Computed values

| Crystal | Space group | Case | Theory | Remark | Result |
|---|---|---|---|---|---|
| Co<sub>7</sub>Ta<sub>2</sub> | #12 | on the lattice of Hf2Co7 | HSEsol | - | electronic DOS in a window of about ±0.2 eV centered on the Fermi energy 0.426 states/eV per atom; near-E<sub>F</sub> spin polarization -14.07 %; maximum local spin moment 2.043 μ_B |
| Al<sub>3</sub>Ir<sub>3</sub>NbTa<sub>2</sub> | #38 | - | GGA-PBEsol | - | electronic DOS in a window of about ±0.2 eV centered on the Fermi energy 0.417 states/eV per atom |
| Ta3ZnN | Cmcm | at 2 GPa | HISS | - | electronic DOS in a window of about ±0.2 eV centered on the Fermi energy 0.245 states/eV per atom |
| PdCr<sub>2</sub>B<sub>2</sub> | #71 | - | HSEsol | not the ground state; doubtful | electronic DOS in a window of about ±0.2 eV centered on the Fermi energy 0.350 states/eV per atom |
| SrGaB2O6 | R-3 | - | AM05 | - | electronic DOS in a window of about ±0.2 eV centered on the Fermi energy 0.702 states/eV per atom |
| Ag<sub>5</sub>Eu<sub>4</sub>Sr | #123 | - | WC | doubtful | electronic DOS in a window of about ±0.2 eV centered on the Fermi energy 1.145 states/eV per atom |
| Nb<sub>2</sub>Ti<sub>2</sub>B<sub>3</sub> | #166 | - | GGA-PBEsol | - | electronic DOS in a window of about ±0.2 eV centered on the Fermi energy 0.864 states/eV per atom |
| InCaF<sub>6</sub> | #225 | - | SCAN | doubtful: the average over energy may be far from the value at the Fermi level itself, and can even change the other way | electronic DOS in a window of about ±0.2 eV centered on the Fermi energy 1.749 states/eV per atom |
| W<sub>4</sub>Ta<sub>5</sub> | #164 | on the lattice of Cr5W4 | GGA-PBEsol | - | electronic DOS in a window of about ±0.2 eV centered on the Fermi energy 0.444 states/eV per atom |
| GeBi2Se2Te2 | R-3m | - | LAK | doubtful: the average over energy may be far from the value at the Fermi level itself, and can even change the other way | electronic DOS in a window of about ±0.2 eV centered on the Fermi energy 0.398 states/eV per atom |
| CaLaZn | I4mm | - | vdW-DF-cx | - | electronic DOS in a window of about ±0.2 eV centered on the Fermi energy 0.789 states/eV per atom; average band velocity magnitude at E<sub>F</sub> 3.088 10⁵ m/s; VRH shear modulus G 24.03 GPa; polycrystalline Young's modulus (Hill) 58.88 GPa; elastic constant C<sub>11</sub> 61.50 GPa; elastic constant C<sub>12</sub> 17.40 GPa |
| GdBaS<sub>2</sub> | #166 | -2.4% biaxial strain in the (0001) plane | DFT-LDA | - | electronic DOS in a window of about ±0.2 eV centered on the Fermi energy 1.083 states/eV per atom; average band velocity magnitude at E<sub>F</sub> 2.038 10⁵ m/s; near-E<sub>F</sub> spin polarization -72.12 %; maximum local spin moment 6.786 μ_B |